Simulation summary

D019 WIr3 (P63/mmc) by r2SCAN+SOC => density of states within about 0.4 eV of the Fermi energy 0.565 states/eV per atom
Cs2YbCl4 (I4/mmm) by GGA-PBEsol => G_VRH 9.97 GPa, polycrystalline Young's modulus (Hill) 25.96 GPa, elastic constant C11 52.73 GPa, elastic constant C12 6.40 GPa, elastic constant C13 9.37 GPa, elastic constant C33 40.78 GPa
Ca3Au2Zn9 (C2/m), neutral Au interstitial, 28-atom cell, from the pure elements by HSE (remark: doubtful: it includes the strain energy of another functional's geometry) => formation enthalpy 0.38 eV
monoclinic In2Li2STe3 (C2), neutral V_In, calculated in a cell of 32 atoms by GGA-PBEsol => theoretical maximum bandgap in the neighbourhood of the Fermi energy 0.297 eV, theoretical E_gap (HOMO-LUMO) 0.297 eV
SnSTe (I41md), As substituting for Te, 1 in 8 by GGA-PBEsol => cell length c 10.31 Å, average distance from the impurity site to the 4 nearest atoms 2.775 Å, ΔV_atom/V_atom 0.151 %
trigonal BaSr (P-3m1), (10-10) surface plane, d_slab = 11.0 Å by MS0 (remark: doubtful) => density of states within about 0.2 eV of the Fermi energy 1.699 states/eV per atom
tetragonal Al4Co3Ir (P4/mmm), neutral Co_Ir, calculated in a cell of 32 atoms by GGA-PBEsol => net μ_spin per cell 0.010 Bohr magnetons, largest on-site spin moment 0.004 Bohr magnetons
Zr3Te (P4/mmm) by r²SCAN => a-axis lattice constant 3.744 Å, cell length c 6.430 Å, volumetric mass density 7.393 g/cc, average nearest-neighbor distance ⟨d_NN⟩ 3.086 Å, minimum distance between any two atoms 3.074 Å
Hg2Zn2STe3 (Cm), Al substituting for Zn (next to 4 Te), 1 in 8 by HSE => theoretical maximum bandgap in the neighbourhood of the Fermi energy 0.513 eV, theoretical E_gap (HOMO-LUMO) 0.000 eV
monoclinic C5Hf2Ti6 (Cm) by optPBE-vdW => density of states within about 0.4 eV of the Fermi energy 0.510 states/eV per atom
orthorhombic magnesium tetraboride (Pnma), Y_Mg, 1 in every 8 substituted by PET-OMAD-S (machine-learned potential) => substitution energy -1.60 eV
orthorhombic Ca5Ga2Mg (Fmmm) by MS-B86bl => density of states within about 0.4 eV of the Fermi energy 0.850 states/eV per atom
C2TaW, (11-20) slab, thickness ≈ 7 Å by HSE => workfunction 4.38 eV
cubic Cu5Sn (F-43m), neutral V_Cu (16-fold site), calculated in a cell of 24 atoms by r2SCAN+D3(BJ)-ATM => density of states within about 0.4 eV of the Fermi energy 0.389 states/eV per atom
KTlCl4 (I41/a), (001) surface, 15.1 Å film by HSE => ionization potential (IP) 8.66 eV
tetragonal P3Rh4Sr (P4/mmm), S_P (4-fold site), 1 in every 12 substituted by r²SCAN => substitution energy 0.36 eV
cubic indium digermanate (Fd-3m), Zr_In, 1 in every 8 substituted by r²SCAN => theoretical maximum bandgap in the neighbourhood of the Fermi energy 2.210 eV, theoretical E_gap (HOMO-LUMO) 0.000 eV [expt.: undoped In2Ge2O7 (C2/m): band gap = 4.43 eV]
monoclinic Br5Na3Rb2 (C2/m) by DFT-LDA (remark: doubtful: it includes the strain energy of another functional's geometry) => enthalpy of formation -1.97 eV per atom
3R β-CuCNS (R3m), Mo substituting for Cu, 1 in 8 by PBEsol+DMFT => largest local d moment surviving at long times in the paramagnet 0.625 Bohr magnetons, instantaneous d-shell moment (maximum over sites) 1.540 Bohr magnetons
tetragonal C2V3 (P4/mbm) by PET-MAD-S 1.6 (machine-learned potential) => bulk elastic modulus 246 GPa
tetragonal Cu2PdTi2 (P4/nmm) by PET-MAD-S 1.6 (machine-learned potential) => bulk elastic modulus 138 GPa
tetragonal Al2AsIn3Sb4 (I-4m2), S_As, 1 in every 5 substituted by r²SCAN => a-axis lattice constant 4.467 Å, cell length c 31.38 Å, average distance from the impurity site to the 4 nearest atoms 2.580 Å, ΔV_atom/V_atom 0.155 %
trigonal Cd5HgS2Se4 (P3), Sb_S (next to 3 Cd and 1 Hg), 8.33% Sb-doped by r²SCAN => theoretical maximum bandgap in the neighbourhood of the Fermi energy 0.645 eV, theoretical E_gap (HOMO-LUMO) 0.000 eV
Rb8Pt2AsP3 (Cm) by MACE-MPA-0 (machine-learned potential) => volume per atom 39.6 A^3/atom